DFT results

Formula	Symmetry	Case	Functional	Computed band gap [eV]	experiment
Rb3SbF6	R3	+2% biaxial strain in the (0001) plane	r2SCAN	5.01	-
Fe4CoNi15	P4/mmm	at 6 GPa	r2SCAN	0.00	-
Zr4SnS10	C2/m	on the lattice of Zr4SnSe10	rev-vdW-DF2	0.72	-
Mo2Re2S7Te	Pm	-	LDA	0.00	-
orthorhombic SrMoO3	-	+0.75% uniaxial strain along [001]	LDA	0.00	-
PdGaF6	C2/m	-	rev-vdW-DF2	0.00	-
HgCl2	R-3m	on the lattice of CdCl2	HSE06	3.25	unstrained HgCl2 (Pnma): band gap = 4.4 eV
LaScP2	R-3m	-	OFR2	0.00	-